| Formula | Space group | Method | Result |
|---|---|---|---|
| TlSc2F7 | #65 | DFT (r2SCAN) | mean Bader charge (Tl) 0.92 e; mean Bader charge (Sc) 2.27 e; mean Bader charge (F) -0.78 e |
| Sc2NbZn | P4/mmm | DFT (r2SCAN) | mean Bader charge (Sc) 1.32 e; mean Bader charge (Nb) -1.31 e; mean Bader charge (Zn) -1.33 e |
| Zr2RhPd5 | #55 | DFT (r2SCAN) | mean Bader charge (Zr) 1.79 e; mean Bader charge (Rh) -0.69 e; mean Bader charge (Pd) -0.58 e |
| Hg2Mo5O16 | P2/c | DFT (r2SCAN) | mean Bader charge (Hg) 0.75 e; mean Bader charge (Mo) 2.79 e; mean Bader charge (O) -0.97 e |
| cubic Laves phase LaRu2 | - | DFT (r2SCAN) | mean Bader charge (La) 1.30 e; mean Bader charge (Ru) -0.65 e |
| Ti6NiRh | #139 | DFT (r2SCAN) | mean Bader charge (Ti) 0.56 e; mean Bader charge (Ni) -1.26 e; mean Bader charge (Rh) -1.87 e |
| Co2NiCuN | #123 | DFT (r2SCAN) | mean Bader charge (Co) 0.55 e; mean Bader charge (Ni) 0.34 e; mean Bader charge (Cu) -0.06 e; mean Bader charge (N) -1.37 e |
| Sc3InAl2 | #123 | DFT (r2SCAN) | mean Bader charge (Sc) 1.25 e; mean Bader charge (In) -1.14 e; mean Bader charge (Al) -1.31 e |
| C14 NbCo2 | - | DFT (r2SCAN) | mean Bader charge (Nb) 0.88 e; mean Bader charge (Co) -0.44 e |
| Ba4InReO8 | #65 | DFT (r2SCAN) | mean Bader charge (Ba) 1.55 e; mean Bader charge (In) 1.93 e; mean Bader charge (Re) 2.51 e; mean Bader charge (O) -1.33 e |
| ScZn2Ge | P4/mmm | DFT (r2SCAN) | mean Bader charge (Sc) 1.45 e; mean Bader charge (Zn) -0.23 e; mean Bader charge (Ge) -0.99 e |
| BiCu6O8 | #225 | r²SCAN+U | mean Bader charge (Bi) 2.22 e; mean Bader charge (Cu) 1.12 e; mean Bader charge (O) -1.12 e |
| Tl3(B12H12)Cl | #166 | DFT (r2SCAN) | mean Bader charge (Tl) 0.81 e; mean Bader charge (B) 0.50 e; mean Bader charge (H) -0.64 e; mean Bader charge (Cl) -0.76 e |
| NiRhSn | #129 | DFT (r2SCAN) | mean Bader charge (Ni) -0.12 e; mean Bader charge (Rh) -0.49 e; mean Bader charge (Sn) 0.61 e |
| C4S6 | #14 | r²SCAN+rVV10 | mean Bader charge (C) -0.51 e; mean Bader charge (S) 0.34 e |
| cubic CsCdCl3 | Pm-3m | r²SCAN+rVV10 | mean Bader charge (Cs) 0.88 e; mean Bader charge (Cd) 1.24 e; mean Bader charge (Cl) -0.71 e |
| Y3Ir8B6 | #69 | DFT (r2SCAN) | mean Bader charge (Y) 1.79 e; mean Bader charge (Ir) -0.72 e; mean Bader charge (B) 0.07 e |
| Sr6Ca2Mn5Fe3O24 | #3 | r²SCAN+U | mean Bader charge (Sr) 1.62 e; mean Bader charge (Ca) 1.64 e; mean Bader charge (Mn) 2.01 e; mean Bader charge (Fe) 1.97 e; mean Bader charge (O) -1.21 e |
| FeSe2 (iron diselenide) | #64 | r²SCAN+rVV10 | mean Bader charge (Fe) 0.85 e; mean Bader charge (Se) -0.43 e |
| BaTe3 (barium tritelluride) | #51 | r²SCAN+rVV10 | mean Bader charge (Ba) 1.43 e; mean Bader charge (Te) -0.48 e |
| Rb2Ac2NpS6 | C2/m | r²SCAN+rVV10 | mean Bader charge (Rb) 0.82 e; mean Bader charge (Ac) 2.06 e; mean Bader charge (Np) 2.07 e; mean Bader charge (S) -1.31 e |
| Cr2C (dichromium carbide) | #58 | DFT (r2SCAN) | mean Bader charge (Cr) 0.87 e; mean Bader charge (C) -1.75 e |
| Li4AuI5 | #160 | r²SCAN+rVV10 | mean Bader charge (Li) 0.89 e; mean Bader charge (Au) 0.02 e; mean Bader charge (I) -0.72 e |
| Y2MgPt2 | #127 | DFT (r2SCAN) | mean Bader charge (Y) 1.71 e; mean Bader charge (Mg) 1.18 e; mean Bader charge (Pt) -2.30 e |
| Y4Ni2InSi4 | C2/m | DFT (r2SCAN) | mean Bader charge (Y) 1.60 e; mean Bader charge (Ni) -0.78 e; mean Bader charge (In) -0.65 e; mean Bader charge (Si) -1.04 e |
| Hf3Fe2Si3 | #63 | DFT (r2SCAN) | mean Bader charge (Hf) 1.46 e; mean Bader charge (Fe) -0.49 e; mean Bader charge (Si) -1.13 e |
| C16H26O2S2 | #2 | r²SCAN+rVV10 | mean Bader charge (C) -0.05 e; mean Bader charge (H) 0.04 e; mean Bader charge (O) -1.33 e; mean Bader charge (S) 1.22 e |
| CuU2Si2O10(OH)2·6H2O | #2 | r²SCAN+U | mean Bader charge (Cu) 1.33 e; mean Bader charge (U) 3.10 e; mean Bader charge (H) 0.64 e; mean Bader charge (Si) 3.32 e; mean Bader charge (O) -1.29 e |
| KInSiSe3 | #2 | r²SCAN+rVV10 | mean Bader charge (K) 0.83 e; mean Bader charge (In) 0.57 e; mean Bader charge (Si) 2.20 e; mean Bader charge (Se) -1.20 e |
| CH2N5Rb | #62 | r²SCAN+rVV10 | mean Bader charge (Rb) 0.88 e; mean Bader charge (C) 1.52 e; mean Bader charge (N) -0.66 e; mean Bader charge (H) 0.46 e |
| Ni2Pt5Cu2 | #12 | DFT (r2SCAN) | mean Bader charge (Ni) 0.44 e; mean Bader charge (Pt) -0.32 e; mean Bader charge (Cu) 0.37 e |
| Rb2HoYSe4 | #10 | r²SCAN+rVV10 | mean Bader charge (Rb) 0.79 e; mean Bader charge (Ho) 1.91 e; mean Bader charge (Y) 1.98 e; mean Bader charge (Se) -1.37 e |